Crystal  Symmetry  System  Method  E(+/0) - E_VBM [eV]  Donor ionization energy (+/0) [eV]  Acceptor ionization energy (0/−) [eV]  E_CBM - E(0/−) [eV]
delafossite CuAlO2  R-3m, rhombohedral  Mn-for-Cu substitution (MnCu)  r2SCAN with HSE06 band edges  1.99  1.49  3.23  0.25